First-principles data

With HSE06@PBE, we obtain for Al3P2As (space group P3m1) ([0001] axis strained uniaxially by +0.5%) a calculated lowest direct bandgap of 2.575 eV.
Calculations on tetragonal tantalum (space group P4_2/mnm) (+1% biaxial strain parallel to (001), zero out-of-plane strain) with PBE yield a calculated energy band gap of 0.0 eV. In experiments on unstrained Ta (phase not stated), the band gap is 0 eV (a metal, no gap).